DFT results

third transition state in the aqueous cleavage of the B-N bond of B(OH)2-NHBH2 (a cluster model of boron nitride) by H3PO4, 3 further explicit waters, etchant at 1 mol/L, associative path; at this point: 4 H transfers by B3LYP-D4/C-PCM → B–N(leaving group) distance 1.589 Å, magnitude of the imaginary frequency ν‡ 598 1/cm
wurtzite-type Al0.75Sc0.25N(0001) capacitor with N-terminated TaN(111) electrodes at zero bias, 8 cation planes thick, ordered alloy with zigzag chains of the rarer cation, rock-salt TaN strained to fit the film, abrupt single-domain model by r2SCAN+rVV10 (remark: not checked against measurements; an electrode reconstructed) → polarization along the film normal for the mid-film geometry at zero electric field, with respect to the layered hexagonal structure 119.5 μC/cm², electric displacement D at the film center 120.8 μC/cm², out-of-plane strain ε_zz in the middle of the film (vs. bulk at the same in-plane lattice constants) 0.2 %